Calculated properties

hydroxylated m-HfO2(-111) with terminal and bridging OH coverages of 2.3 and 2.3 nm⁻², surface O atom (bonded to 3 Hf, and to Ru of the adsorbate; 1.6 Å below the adsorbate-free surface's top heavy atom) beside the adsorbed product of the step O-H* + Ru(EtCp)(dmpd) → O-Ru(EtCp)* + Hdmpd (dmpd = 2,4-dimethylpentadienyl), adsorbed at an areal density of 0.76/nm² by r²SCAN ΔSCF on r²SCAN+rVV10 geometries (remark: its lab check passed, but had no case like this; the product may have lower forms) → O 1s binding energy (referenced to the vacuum level of the adsorbate-free surface, calibrated to one measured line) 534.99 eV, O 1s binding energy shift relative to the substrate peak -0.22 eV, initial-state component of the O 1s binding energy shift with respect to the substrate line -0.11 eV, O 1s core-level shift from the substrate line (final-state part only) -0.11 eV
amorphous InGaZnO4 with 6.9 OH per nm², surface O atom (bonded to Ga and In, and to Zr of the adsorbate; 0.4 Å below the adsorbate-free surface's top heavy atom) beside reacted Zr(NMe2)4 (turned into C8H25N4Zr (with H from the slab, on Ga and O)), coverage 0.86 per nm² by r²SCAN ΔSCF on r²SCAN+rVV10 geometries (remark: its lab check passed, but had no case like this; one small patch, and a learned potential made the glass; the surface is metastable, as it has a lower form; other products may be lower) → O 1s binding energy (referenced to the vacuum level of the adsorbate-free surface, calibrated to one measured line) 534.50 eV, O 1s binding energy shift relative to the substrate peak -0.04 eV, initial-state component of the O 1s binding energy shift with respect to the substrate line -0.17 eV, O 1s core-level shift from the substrate line (final-state part only) 0.13 eV
amorphous SiO2 surface at a coverage of 4.1 OH per nm², surface O atom (bonded to Si; accepting an H bond from N, accepting an H bond from O; 0.4 Å below the adsorbate-free surface's top heavy atom) beside reacted HNEtMe (turned into C3H10N (with H from the slab, with no bond to the surface)), adsorbed at an areal density of 0.69/nm² by PBEsol ΔSCF on r²SCAN+rVV10 geometries (remark: its lab check passed, but had no case like this; one small patch, and a learned potential made the glass; the surface is metastable, as it has a lower form; other products may be lower) → O 1s binding energy (referenced to the vacuum level of the adsorbate-free surface, calibrated to one measured line) 536.05 eV, O 1s binding energy shift relative to the substrate peak -2.11 eV
fluorinated α-Al2O3(1-102), with 8.2 terminal F and 8.2 bridging F per nm² by r²SCAN ΔSCF on r²SCAN+rVV10 geometries (remark: its lab check passed, but had no case like this; the surface is metastable, as it has a lower form) → O 1s binding energy (interior line, about 6 Å deep, referenced to the vacuum level, calibrated to one measured line) 541.15 eV